Computed values

Calculations on the gas-phase oxygen transfer Rh(MeCp) + N2O → RhO(MeCp) + N2 with ωB97X-D3(BJ) yield a Hirshfeld charge on the Rh in the first reactant of 0.23 e, a N-O distance (reacting bond in the second reactant) of 1.18 Å, a N-O Mayer bond order (reacting bond in the second reactant) of 1.74 and a Hirshfeld charge on the N at the reaction site in the second reactant of 0.22 e. Calculations on the gas-phase oxidative addition Rh(hfac)(CO) + N2H4 → Rh(hfac)(NH2)2(CO) (hfac: hexafluoroacetylacetonate) with ωB97X-D3(BJ) yield a Hirshfeld charge on the Rh in the first reactant of 0.31 e, a N-N distance (reacting bond in the second reactant) of 1.42 Å, a N-N Mayer bond order (reacting bond in the second reactant) of 1.08 and a Hirshfeld charge on the N at the reaction site in the second reactant of -0.23 e.